Computed values

compound	symmetry	case	theory	remark	result
NpFe4Al8	I4/mmm	-	r²SCAN	-	density of states within about 0.4 eV of the Fermi energy 0.591 states/eV per atom; spin polarization ratio near the Fermi energy -17.27 %; largest local magnetic moment (spin contribution) 3.356 μ_B
Co-Cu-Sn compound CoCu5Sn6	R-3	-	HISS	-	density of states within about 0.4 eV of the Fermi energy 0.319 states/eV per atom
Mg-Y-Au-Zn compound Mg2Y3Au3Zn	Cm	neutral vacancy on the Au sublattice (next to 2 Mg, 6 Y and 1 Zn), 27-atom host supercell	PBEsol	doubtful: it relaxed to a cell whose proportions differ from the given one's by over 8%	density of states within about 0.4 eV of the Fermi energy 0.718 states/eV per atom
Ba-Sr-Ir compound Ba8Sr6Ir	R-3	-	rev-vdW-DF2	-	density of states within about 0.4 eV of the Fermi energy 1.324 states/eV per atom
Hf3AlN (hafnium aluminum nitride)	Cmcm	Mo replacing Hf (14-fold site), 1 out of 18	r²SCAN+rVV10+SOC	-	density of states within about 0.4 eV of the Fermi energy 0.460 states/eV per atom
Ta3Mo2	R-3m	Ti substituting for Ta (next to 7 Mo and 7 Ta), 1 in 21	HSE06	-	density of states within about 0.4 eV of the Fermi energy 0.653 states/eV per atom
Zr-Al compound Zr2Al3	Fdd2	Ti replacing Zr, 1 out of 12	HSE06	-	density of states within about 0.4 eV of the Fermi energy 0.420 states/eV per atom
W-Rh compound WRh3	P63/mmc	Sr replacing Rh, 16.7% Sr substitution	HSE06	-	density of states within about 0.4 eV of the Fermi energy 0.429 states/eV per atom
cubic niobium-tin	-	Mo replacing Nb, 1 out of 24	HSE06	-	density of states within about 0.4 eV of the Fermi energy 0.883 states/eV per atom
SrMgPd5P2 (strontium magnesium palladium phosphide)	P4/mmm	-	LDA	-	density of states within about 0.4 eV of the Fermi energy 0.339 states/eV per atom
Hf3Ti3CuTe2 (hafnium titanium copper telluride)	P-62m	-	LDA	-	density of states within about 0.4 eV of the Fermi energy 0.799 states/eV per atom
EuAgP (europium silver phosphide)	P63/mmc	neutral vacancy on the Eu sublattice, 24-atom host supercell	PBEsol	doubtful	density of states within about 0.4 eV of the Fermi energy 2.399 states/eV per atom
Ti-Fe compound TiFe7	Im-3m	neutral vacancy on the Fe sublattice (next to 8 Fe), 32-atom host supercell	PBEsol	doubtful	density of states within about 0.4 eV of the Fermi energy 0.908 states/eV per atom; spin polarization ratio near the Fermi energy 9.74 %; net μ_spin per cell 50.98 μ_B; largest local magnetic moment (spin contribution) 2.195 μ_B
Fe-Rh-Co compound FeRh4Co	Pmmm	neutral Co-on-Fe antisite defect, 48-atom host supercell	PBEsol	doubtful	density of states within about 0.4 eV of the Fermi energy 1.332 states/eV per atom; spin polarization ratio near the Fermi energy -2.73 %; net μ_spin per cell 10.92 μ_B; largest local magnetic moment (spin contribution) 2.483 μ_B
BaAg4As2 (barium silver arsenide)	P42/mnm	-	r²SCAN	-	density of states within about 0.4 eV of the Fermi energy 0.193 states/eV per atom
orthorhombic La2CoO4	-	neutral vacancy on the O sublattice (6-fold site), 28-atom host supercell	PBEsol	-	density of states within about 0.4 eV of the Fermi energy 0.299 states/eV per atom; spin polarization ratio near the Fermi energy -68.00 %; net μ_spin per cell 7.996 μ_B; largest local magnetic moment (spin contribution) 1.802 μ_B
Pb2HfRuO6 (lead hafnium ruthenium oxide)	I4/m	neutral vacancy on the O sublattice (site 2 of 2), 30-atom host supercell	r²SCAN	-	density of states within about 0.4 eV of the Fermi energy 0.213 states/eV per atom; spin polarization ratio near the Fermi energy -97.43 %; net μ_spin per cell 6 μ_B; largest local magnetic moment (spin contribution) 1.533 μ_B
ZrTi2N4 (zirconium titanium nitride)	Cmcm	Ta replacing Ti, 1 out of 12	r²SCAN+rVV10	-	density of states within about 0.4 eV of the Fermi energy 0.067 states/eV per atom
MgLaZn	P31m	Ga substituting for Zn (next to 6 La and 3 Mg), 1 in 9	HSE06	-	density of states within about 0.4 eV of the Fermi energy 0.701 states/eV per atom
ordered LaAl2Sn0.5Si1.5	Amm2	-	r²SCAN	-	density of states within about 0.4 eV of the Fermi energy 0.489 states/eV per atom; highest phonon frequency at q = 0 for the cell used in the calculation 355.4 cm^-1; excess enthalpy over a mechanical mixture of I4/mmm LaAl2Si2 and I4/mmm LaAl2Sn2 18.60 meV/atom
hcp Fe	P63/mmc	Cu substituting for Fe, 1 in 36	PBEsol	doubtful	density of states within about 0.4 eV of the Fermi energy 1.215 states/eV per atom; spin polarization ratio near the Fermi energy 1.91 %; largest local magnetic moment (spin contribution) 0.952 μ_B
D88 Zr5Si3	-	Pt replacing Si, 1 out of 12	r²SCAN	-	density of states within about 0.4 eV of the Fermi energy 0.586 states/eV per atom
Cr2B	I4/mcm	C substituting for B, 1 in 8	optB88-vdW	-	density of states within about 0.4 eV of the Fermi energy 0.857 states/eV per atom
Au-Ag-Sn compound AuAg2Sn	I-4m2	-	HSE06	-	density of states within about 0.4 eV of the Fermi energy 0.205 states/eV per atom
Mg-Sc-Ag compound MgScAg10	Imm2	-	PBEsol	-	density of states within about 0.4 eV of the Fermi energy 0.402 states/eV per atom; excess enthalpy over a mechanical mixture of P-62m ScAg5 and P-62m MgAg5 8.550 meV/atom
AlB2-type YB2	P6/mmm	Na substituting for Y, 1 in 8	r²SCAN	-	density of states within about 0.4 eV of the Fermi energy 0.248 states/eV per atom
Ti3Te (titanium telluride)	Pm-3n	neutral Te-on-Ti antisite defect, 32-atom host supercell	PBEsol	-	density of states within about 0.4 eV of the Fermi energy 1.151 states/eV per atom
Hf-Ru-Ga compound HfRuGa5	P4/mmm	neutral C interstitial, 28-atom host supercell	r²SCAN	-	density of states within about 0.4 eV of the Fermi energy 0.331 states/eV per atom
HfTi5C3 (hafnium titanium carbide)	C2/m	neutral vacancy on the C sublattice (site 2 of 4), 36-atom host supercell	PBEsol	-	density of states within about 0.4 eV of the Fermi energy 0.771 states/eV per atom
Co3Zn2Ge2 (cobalt zinc germanide)	R-3m	Rh replacing Co (11-fold site), 1 out of 12	LDA	-	density of states within about 0.4 eV of the Fermi energy 0.686 states/eV per atom
VSnPt2Se8 (vanadium tin platinum selenide)	C2/m	-	r²SCAN+rVV10	-	density of states within about 0.4 eV of the Fermi energy 0.410 states/eV per atom; largest local magnetic moment (spin contribution) 1.704 μ_B
rhombohedral BaBiO3	R-3	Ag substituting for Bi (site 1 of 2), 25% Ag	PBEsol	-	density of states within about 0.4 eV of the Fermi energy 0.188 states/eV per atom